First-principles data

ordered In0.8Ga0.2P in I-4 was studied in PBEsol, where its ΔE_f equals -0.24 eV per atom.